Computed values

Q: What does r2SCAN meta-GGA give for the lanthanum titanium aluminum carbide La3Ti3Al2C2 in Fmmm (remark: doubtful: the cell and its end members may not have kept one structure)?
A: The energy of mixing from Ti3AlC and La3AlC in the Pm-3m structure is 279.1 meV/atom.